Calculations on CuYC (P4_2/mmc, no. 131) with HSE yield an elastic constant C33 of 207.3 GPa, an elastic constant C44 of 39.68 GPa, a Poisson's ratio from the Hill-averaged bulk and shear moduli of 0.304, a longitudinal sound velocity vl (polycrystalline) of 5.802 km s⁻¹, a polycrystalline transverse sound velocity of 3.081 km s⁻¹ and a θD from the mean sound velocity of 407.4 K. With GGA-PBEsol, we obtain for NiCoP (P4/nmm, no. 129) an elastic constant C33 of 474.2 GPa, an elastic constant C44 of 91.75 GPa, a Poisson's ratio from the Hill-averaged bulk and shear moduli of 0.325, a longitudinal sound velocity vl (polycrystalline) of 6.865 km s⁻¹, a polycrystalline transverse sound velocity of 3.499 km s⁻¹ and a θD from the mean sound velocity of 532.4 K. With HSE, we obtain for Y2S3 (P-3m1, no. 164) an elastic constant C33 of 82.82 GPa, an elastic constant C44 of 41.83 GPa, a Poisson's ratio from the Hill-averaged bulk and shear moduli of 0.397, a longitudinal sound velocity vl (polycrystalline) of 4.880 km s⁻¹, a polycrystalline transverse sound velocity of 2.018 km s⁻¹ and a θD from the mean sound velocity of 237.9 K. Calculations on GaAlPd10As2 (I4/mmm, no. 139) with GGA-PBEsol yield an elastic constant C33 of 262.2 GPa, an elastic constant C44 of 85.17 GPa, a Poisson's ratio from the Hill-averaged bulk and shear moduli of 0.323, a longitudinal sound velocity vl (polycrystalline) of 5.199 km s⁻¹, a polycrystalline transverse sound velocity of 2.658 km s⁻¹ and a θD from the mean sound velocity of 359.0 K. With SG4, we obtain for CeCs2Br6 (P-3m1, no. 164) an elastic constant C33 of 12.05 GPa, an elastic constant C44 of 2.09 GPa and a Poisson's ratio from the Hill-averaged bulk and shear moduli of 0.289. Calculations on Mo4CuGeC2 (P-6m2) (on the lattice of Mo4AuGeC2) with GGA-PBEsol yield an elastic constant C33 of 237.9 GPa, an elastic constant C44 of 66.23 GPa, a Poisson's ratio from the Hill-averaged bulk and shear moduli of 0.308, a longitudinal sound velocity vl (polycrystalline) of 5.719 km s⁻¹, a polycrystalline transverse sound velocity of 3.013 km s⁻¹ and a θD from the mean sound velocity of 422.7 K. With AM05, we obtain for InScLu2N (P4/mmm, no. 123) an elastic constant C33 of 214.0 GPa, an elastic constant C44 of 84.48 GPa, a Poisson's ratio from the Hill-averaged bulk and shear moduli of 0.191, a longitudinal sound velocity vl (polycrystalline) of 4.870 km s⁻¹, a polycrystalline transverse sound velocity of 3.010 km s⁻¹ and a θD from the mean sound velocity of 370.3 K. Calculations on CaSr3Pd (I4mm) (on the lattice of BaSr3Pd) with GGA-PBEsol yield an elastic constant C33 of 18.87 GPa, an elastic constant C44 of 9.09 GPa, a Poisson's ratio from the Hill-averaged bulk and shear moduli of 0.196, a longitudinal sound velocity vl (polycrystalline) of 2.967 km s⁻¹, a polycrystalline transverse sound velocity of 1.825 km s⁻¹ and a θD from the mean sound velocity of 168.8 K. Calculations on Ga5PdRu4 (P4/mmm, no. 123) with HSE yield an elastic constant C33 of 347.9 GPa, an elastic constant C44 of 93.13 GPa, a Poisson's ratio from the Hill-averaged bulk and shear moduli of 0.293, a longitudinal sound velocity vl (polycrystalline) of 5.734 km s⁻¹, a polycrystalline transverse sound velocity of 3.104 km s⁻¹ and a θD from the mean sound velocity of 431.9 K. With HSE, we obtain for BiCsSe2 (R3m, no. 160) an elastic constant C33 of 63.54 GPa, an elastic constant C44 of 17.25 GPa, a Poisson's ratio from the Hill-averaged bulk and shear moduli of 0.273, a longitudinal sound velocity vl (polycrystalline) of 3.061 km s⁻¹, a polycrystalline transverse sound velocity of 1.711 km s⁻¹ and a θD from the mean sound velocity of 174.8 K. With HSE, we obtain for Ba2PH (P4/nmm, no. 129) an elastic constant C33 of 98.29 GPa, an elastic constant C44 of 11.51 GPa and a Poisson's ratio from the Hill-averaged bulk and shear moduli of 0.322. Calculations on K2HgGeSe4 (I-42m) with GGA-PBEsol yield an elastic constant C33 of 68.01 GPa, an elastic constant C44 of 6.74 GPa, a Poisson's ratio from the Hill-averaged bulk and shear moduli of 0.296, a longitudinal sound velocity vl (polycrystalline) of 2.707 km s⁻¹, a polycrystalline transverse sound velocity of 1.458 km s⁻¹ and a θD from the mean sound velocity of 161.4 K.